{"formula": "HgZrF6", "sg": "R-3", "xc": "DFT-PBEsol", "density [g/cm³]": 4.481, "mean distance to the nearest neighbour [Å]": 2.044, "lattice constant a [Å]": 5.908, "lattice constant c [Å]": 14.92, "mean distance from the Zr site to its 6 nearest neighbours [Å]": 2.009}
{"formula": "W2Re2TeSSe6", "sg": "Pm", "xc": "r²SCAN+rVV10", "density [g/cm³]": 9.096, "mean distance to the nearest neighbour [Å]": 2.490, "lattice constant a [Å]": 5.739, "lattice constant b [Å]": 3.272, "lattice constant c [Å]": 13.35, "β of the conventional cell [°]": 90.53}
{"formula": "Ti5Ni3", "sg": "P4/mmm", "xc": "DFT-r2SCAN", "density [g/cm³]": 6.055, "mean distance to the nearest neighbour [Å]": 2.596, "lattice constant a [Å]": 2.977, "lattice constant c [Å]": 12.86, "mean distance from the Ni site to its 8 nearest neighbours [Å]": 2.604}
{"formula": "Al7N2P5", "sg": "R3m", "xc": "DFT-r2SCAN", "density [g/cm³]": 2.526, "mean distance to the nearest neighbour [Å]": 2.169, "lattice constant a [Å]": 3.659, "mean distance from the Al site to its first shell of neighbours [Å]": 2.245}